crystal	symmetry	theory	result
Pd4Ag2P	P4/mmm	GGA-PBEsol	e-ph-limited resistivity at 300 K, minimised over current direction 9.32 micro-ohm cm; ratio of the resistivity along the least conductive direction to that along the most conductive 1.09; phonon-limited electrical resistivity at 77 K from the Ziman formula 1.67 micro-ohm cm; temperature coefficient of the phonon-limited resistivity at 300 K 0.36 % per K; τ$_{Drude}$(300 K) 18.7 fs; ħω_p (PBEsol) 5.16 eV
Li3PO2S2	P21/c	r²SCAN+rVV10	formation enthalpy -1.83 eV/atom